{"formula": "GeSiO4", "sg": "I-4, tetragonal", "xc": "HSE06, with r2SCAN's spin-orbit correction", "calculated band gap energy Eg of the photodiode material [eV]": 6.80}
{"formula": "AlGeO3", "sg": "P-31m, trigonal", "case": "wavelength: 213, thickness: 1200, diameter: 40, bias: 3, gap: HSE06, bands: semilocal, electron mobility: 60", "xc": "HSE06, with r2SCAN's spin-orbit correction", "remark": "with an input set by hand", "calculated band gap energy Eg of the photodiode material [eV]": 5.04}
{"formula": "calcite-type ScBO3", "case": "wavelength: 150, thickness: 2000, diameter: 50, bias: 3, gap: HSE06, bands: semilocal", "xc": "HSE06, without spin-orbit coupling", "calculated band gap energy Eg of the photodiode material [eV]": 6.30}
{"formula": "InSbS3", "sg": "Pnma, orthorhombic", "xc": "HSE06, with r2SCAN's spin-orbit correction", "calculated band gap energy Eg of the photodiode material [eV]": 2.10}